When zinc cadmium thiocyanate (#82) is calculated with DFT-r2SCAN, the mean Bader charge (Cd) is 0.97 e, the mean Bader charge (Zn) is 1.40 e, the mean Bader charge (C) is 0.62 e, the mean Bader charge (N) is -1.42 e and the mean Bader charge (S) is 0.20 e.
When GeRhZr4 (#97) is calculated with DFT-r2SCAN, the mean Bader charge (Zr) is 0.84 e, the mean Bader charge (Rh) is -1.79 e and the mean Bader charge (Ge) is -1.59 e.